First-principles data

compound  space group  system  theory  interstitial hydrogen binding energy [eV]  change in cell volume induced by one extra hydrogen atom [Å^3]  M_tot(host cell + one H atom) − M_tot(host cell) [μ_B]
Ga6Cu3Co  P3m1, no. 156  H interstitial (H_i)  r2SCAN  -0.78  3.9  0.00